DFT results

| Formula | System | Method | Remark | Result |
|---|---|---|---|---|
| hcp Ru asymmetric 64° GB (8 -9 1 12)/(3 2 -5 -18) with interstitial C | MLFF-screened site, rank 9 out of 106 counting from the most stable, areal solute concentration 0.8 atoms/nm² | r2SCAN + Landauer transport | this method missed its lab check on pure metals' clean boundaries | excess specific resistance relative to the clean boundary -0.009 fΩ m²; ASR (area-specific resistance) 0.683 fΩ m²; 1 − T̄ for electrons incident from the (8 -9 1 12) grain (T̄ = mean transmission probability) 53.2 %; 1 − T̄ for electrons incident from the (3 2 -5 -18) grain (T̄ = mean transmission probability) 55.0 %; specific Landauer conductance (per unit area) 0.7925 ×10¹⁵ S/m² |
| S at the Σ3 (112)[1-10] symmetric tilt grain boundary (coherent twin) in bcc Mo | substitutional at Mo site, 1.37 solute atoms/nm² | PBEsol + Landauer transport | the same calculation in r2SCAN missed its lab check on pure metals' clean boundaries; may not be converged | excess specific resistance relative to the clean boundary 0.1 fΩ m²; ASR (area-specific resistance) 0.748 fΩ m²; R̄ 48.1 %; specific Landauer conductance (per unit area) 0.6433 ×10¹⁵ S/m² |
| interstitial O solute at the asymmetric 52.2° Σ75 (3 -4 0)/(2 -11 10) boundary in fcc Ir | MLFF-screened site, rank 68 out of 132 counting from the most stable, areal solute concentration 0.9 atoms/nm² | PBEsol + Landauer transport | the same calculation in r2SCAN missed its lab check on pure metals' clean boundaries | excess specific resistance relative to the clean boundary 0.076 fΩ m²; ASR (area-specific resistance) 0.649 fΩ m²; 1 − T̄ for electrons incident from the (3 -4 0) grain (T̄ = mean transmission probability) 57.3 %; 1 − T̄ for electrons incident from the (2 -11 10) grain (T̄ = mean transmission probability) 56.7 %; specific Landauer conductance (per unit area) 0.8788 ×10¹⁵ S/m² |
| NiAl bicrystal (CsCl structure type) with Al atoms replaced by Cl at its Σ9 (221)[1-10] symmetric tilt boundary | 4.06 at/nm² of solute | LAK + Landauer transport | the same calculation in r2SCAN missed its lab check on pure metals' clean boundaries; a lower structure may exist; may not be converged | excess specific resistance relative to the clean boundary 0.42 fΩ m²; ASR (area-specific resistance) 1.60 fΩ m²; R̄ 62.9 %; specific Landauer conductance (per unit area) 0.3928 ×10¹⁵ S/m² |